Calculated properties

When Mn replacing Ti in TiHf2C3 (P-3m1) (1 in 4) is calculated with DFT (PBEsol), the density of states N(E) averaged over approximately EF ± 0.4 eV is 0.174 states/eV per atom, the electron spin polarization in an energy window around EF is -4.02 %, the total magnetic moment per cell is 2.593 μ_B and the largest local magnetic moment (spin contribution) is 2.427 μ_B. When Sb substituting for Ta in a sheet of TaSe2 (14.3% Sb) is calculated with DFT (PBEsol), the density of states N(E) averaged over approximately EF ± 0.4 eV is 0.456 states/eV per atom. When rock-salt ZrN is calculated with DFT (PBEsol), the density of states N(E) averaged over approximately EF ± 0.4 eV is 0.322 states/eV per atom. We ran r2SCAN+D3(BJ)-ATM+SOC on a neutral Li interstitial in Si2CGe (P-4m2) (32-atom cell) and found that its density of states N(E) averaged over approximately EF ± 0.4 eV is 0.135 states/eV per atom. When a nanosheet of Ga2FeS4 is calculated with vdW-DF-cx, the density of states N(E) averaged over approximately EF ± 0.4 eV is 0.571 states/eV per atom, the electron spin polarization in an energy window around EF is -49.93 % and the largest local magnetic moment (spin contribution) is 3.128 μ_B. We ran DFT (PBEsol) on Ge replacing As in PtAs (P6_3/mmc) (25% Ge) and found that its density of states N(E) averaged over approximately EF ± 0.4 eV is 0.438 states/eV per atom. We ran DFT (PBEsol) on Ga4C (R-3m) and found that its density of states N(E) averaged over approximately EF ± 0.4 eV is 0.288 states/eV per atom. We ran DFT-LDA on Au substituting for Cu in Li2CuO2 (C2/m) (1 in 5) (remark: doubtful) and found that its density of states N(E) averaged over approximately EF ± 0.4 eV is 0.385 states/eV per atom.